DFT results

[vdW-DF] HgTl(110) surface (Pm-3m), thickness t = 8.0 Å: surface energy γ = 0.36 J/m^2
[HSE] ScPd5Zn4(101) surface (P4/mmm), thickness t = 9.3 Å (remark: doubtful: it includes the strain energy of another functional's geometry): surface energy γ = 1.50 J/m^2
[HISS] Ta3AsP2(11-20) surface (P-6m2), thickness t = 9.9 Å (remark: doubtful: it includes the strain energy of another functional's geometry): surface energy γ = 2.73 J/m^2
[DFT-LDA] Ba5AgZn4(110) surface (P4/mmm), thickness t = 11.3 Å (remark: doubtful: it includes the strain energy of another functional's geometry): surface energy γ = 0.73 J/m^2
[r²SCAN] YScPd2(110) surface (P4/mmm), thickness t = 4.7 Å: surface energy γ = 1.09 J/m^2
[r²SCAN] Mn3Rh2Pt(10-10) surface (P-3m1), thickness t = 11.1 Å: surface energy γ = 2.19 J/m^2
[optPBE-vdW] GeSi3C3Sn (Amm2), (010) surface, 6.9 Å film (remark: doubtful: it includes the strain energy of another functional's geometry): surface energy γ = 1.44 J/m^2
[DFT-LDA] RuPt2Ni2Al5 (P4mm), (110) surface, 8.5 Å film (remark: doubtful: it includes the strain energy of another functional's geometry): surface energy γ = 1.76 J/m^2
[GGA-PBEsol] Na5Cl4Br(110) surface (C2/m), thickness t = 3.8 Å: surface energy γ = 0.35 J/m^2
[HSEsol] Ag5F4Br(100) surface (I4/m), thickness t = 7.8 Å (remark: doubtful: it includes the strain energy of another functional's geometry): surface energy γ = 0.29 J/m^2
[GGA-PBEsol] Ti2FeIn (P4/mmm), (110) surface, 8.2 Å film: surface energy γ = 1.67 J/m^2
[GGA-PBEsol] Ti2Mo (I4/mmm), (001) surface, 9.4 Å film: surface energy γ = 1.60 J/m^2
[r2SCAN+SOC] SnS (P212121), (010) surface, 14.8 Å film (remark: doubtful: it includes the strain energy of another functional's geometry): surface energy γ = 0.33 J/m^2
[PBEsol+SOC] GdLuO3(001) surface (Pnma), thickness t = 8.4 Å: surface energy γ = 1.29 J/m^2
[DFT-LDA] Al (Fm-3m), (001) surface, 6.0 Å film: surface energy γ = 1.14 J/m^2 [experimental value: Al (Fm-3m): mean surface energy = 1.1 J/m² (300 K, approximate)]
[HISS] Mg5Pt3(101) surface (I4/mcm), thickness t = 7.0 Å (remark: doubtful: it includes the strain energy of another functional's geometry): surface energy γ = 1.13 J/m^2
[WC] WCr8(110) surface (I4/mmm), thickness t = 12.1 Å (remark: doubtful: it includes the strain energy of another functional's geometry): surface energy γ = 3.77 J/m^2
[r2SCAN+SOC] SnSi3C(010) surface (Imm2), thickness t = 5.6 Å: surface energy γ = 1.34 J/m^2
[SevenNet-0+D3(BJ) (machine-learned potential)] Mg2PbF6(10-11) surface (P-31m), thickness t = 10.3 Å: surface energy γ = 0.57 J/m^2
[MACE-MPA-0 (machine-learned potential)] BaAu2Sn (R-3m), (11-20) surface, 11.9 Å film: surface energy γ = 0.52 J/m^2
[r²SCAN] Cs2KIrH6(110) surface (Fm-3m), thickness t = 6.2 Å: surface energy γ = 0.33 J/m^2
[r²SCAN] NbRh3 (Pm-3m), (111) surface, 8.9 Å film: surface energy γ = 2.51 J/m^2
[GGA-PBEsol] CrTi2MoN4(11-20) surface (P3m1), thickness t = 5.6 Å: surface energy γ = 2.45 J/m^2
[GGA-PBEsol] CdZn4Se4Te(010) surface (Imm2), thickness t = 4.1 Å: surface energy γ = 0.31 J/m^2
[GGA-PBEsol] Y5SiSe4(100) surface (I4/m), thickness t = 9.0 Å: surface energy γ = 1.02 J/m^2
[r²SCAN] SrCaHgAs2 (Cmc21), (110) surface, 12.7 Å film: surface energy γ = 0.89 J/m^2
[PET-OMat-S (machine-learned potential)] Hf2FeCu(110) surface (Fm-3m), thickness t = 4.5 Å: surface energy γ = 1.50 J/m^2
[PET-OMat-S (machine-learned potential)] MnFeCoNi(11-20) surface (P3m1), thickness t = 7.3 Å: surface energy γ = 2.62 J/m^2
[SevenNet-l3i5 (machine-learned potential)] TiPdIn (P-62m), (10-10) surface, 4.4 Å film: surface energy γ = 1.07 J/m^2
[vdW-DF-cx] IrRh2Pt(11-20) surface (R-3m), thickness t = 6.8 Å (remark: doubtful: it includes the strain energy of another functional's geometry): surface energy γ = 3.17 J/m^2
[DFT-LDA] aluminum diboride(10-11) surface (P6/mmm), thickness t = 14.2 Å (remark: doubtful: it includes the strain energy of another functional's geometry): surface energy γ = 1.82 J/m^2
[optB88-vdW] NbPd2(110) surface (I4/mmm), thickness t = 4.7 Å (remark: doubtful: it includes the strain energy of another functional's geometry): surface energy γ = 1.85 J/m^2